Simulation summary

Compound  Space group  Functional  Result
ScAgIn  P-6m2  r²SCAN  mean Bader charge (Sc) 1.44 e; mean Bader charge (Ag) -0.85 e; mean Bader charge (In) -0.59 e
K2IrO4  C2/m  r²SCAN  mean Bader charge (K) 0.86 e; mean Bader charge (Ir) 2.17 e; mean Bader charge (O) -0.97 e
Sr8Cu2Au  C2/m  r²SCAN  mean Bader charge (Sr) 0.82 e; mean Bader charge (Cu) -2.13 e; mean Bader charge (Au) -2.32 e
Li5NiF8  Cmmm  r²SCAN+U  mean Bader charge (Li) 0.92 e; mean Bader charge (Ni) 1.70 e; mean Bader charge (F) -0.79 e
ScVCl6  C2/c  r²SCAN+U+rVV10  mean Bader charge (Sc) 2.01 e; mean Bader charge (V) 1.78 e; mean Bader charge (Cl) -0.63 e
CsLi2TeCl  I4mm  r²SCAN+rVV10  mean Bader charge (Cs) 0.79 e; mean Bader charge (Li) 0.88 e; mean Bader charge (Te) -1.61 e; mean Bader charge (Cl) -0.95 e
Ti6CN  P-31c  r²SCAN  mean Bader charge (Ti) 0.76 e; mean Bader charge (C) -2.47 e; mean Bader charge (N) -2.08 e
C6H6BrNO  P21/c  r²SCAN+rVV10  mean Bader charge (C) 0.13 e; mean Bader charge (H) 0.09 e; mean Bader charge (O) -0.62 e; mean Bader charge (N) -0.68 e; mean Bader charge (Br) -0.03 e
RbCeCdTe3  Cmcm  r²SCAN+rVV10  mean Bader charge (Rb) 0.81 e; mean Bader charge (Ce) 1.70 e; mean Bader charge (Cd) 0.46 e; mean Bader charge (Te) -0.99 e
Sr2Ag4Zn3Ga  P-4m2  r²SCAN  mean Bader charge (Sr) 1.42 e; mean Bader charge (Ag) -0.66 e; mean Bader charge (Zn) -0.03 e; mean Bader charge (Ga) -0.10 e
MnRhPtCu  Pmmm  r²SCAN  mean Bader charge (Mn) 0.97 e; mean Bader charge (Rh) -0.37 e; mean Bader charge (Pt) -0.80 e; mean Bader charge (Cu) 0.20 e
La2Ni4CuAs3  P-4m2  r²SCAN  mean Bader charge (La) 1.55 e; mean Bader charge (Ni) -0.18 e; mean Bader charge (Cu) -0.14 e; mean Bader charge (As) -0.75 e
CeIr3  R-3m  r²SCAN  mean Bader charge (Ce) 1.59 e; mean Bader charge (Ir) -0.53 e
MgCo2Sn2  Pmmn  r²SCAN  mean Bader charge (Mg) 1.58 e; mean Bader charge (Co) -0.69 e; mean Bader charge (Sn) -0.10 e
BaAg6Sn4  P-6m2  r²SCAN  mean Bader charge (Ba) 1.26 e; mean Bader charge (Ag) -0.23 e; mean Bader charge (Sn) 0.03 e
Nb2VGe6  C222  r²SCAN  mean Bader charge (Nb) 0.95 e; mean Bader charge (V) 0.96 e; mean Bader charge (Ge) -0.48 e
CrMn2Co  P4/mmm  r²SCAN  mean Bader charge (Cr) 0.22 e; mean Bader charge (Mn) 0.16 e; mean Bader charge (Co) -0.53 e
IrBi3  Im-3  r²SCAN+rVV10  mean Bader charge (Ir) -0.79 e; mean Bader charge (Bi) 0.26 e
C12H12BN8Tl  P-1  r²SCAN+rVV10  mean Bader charge (Tl) 0.73 e; mean Bader charge (B) 2.32 e; mean Bader charge (C) 0.60 e; mean Bader charge (N) -1.43 e; mean Bader charge (H) 0.10 e
Cs(HF)(H2PO4)  Pbca  r²SCAN  mean Bader charge (Cs) 0.93 e; mean Bader charge (H) 0.69 e; mean Bader charge (P) 3.88 e; mean Bader charge (O) -1.51 e; mean Bader charge (F) -0.81 e
Cs2AgU3Se8  Cm  r²SCAN+rVV10  mean Bader charge (Cs) 0.82 e; mean Bader charge (Ag) 0.39 e; mean Bader charge (U) 1.99 e; mean Bader charge (Se) -1.00 e
La3Co2Ge7  Cmmm  r²SCAN  mean Bader charge (La) 1.45 e; mean Bader charge (Co) -0.39 e; mean Bader charge (Ge) -0.51 e
VNi2Ru  I-4m2  r²SCAN  mean Bader charge (V) 1.15 e; mean Bader charge (Ni) -0.27 e; mean Bader charge (Ru) -0.61 e
Cs2Rb2OCl2  I4/mmm  r²SCAN+rVV10  mean Bader charge (Cs) 0.81 e; mean Bader charge (Rb) 0.80 e; mean Bader charge (O) -1.48 e; mean Bader charge (Cl) -0.87 e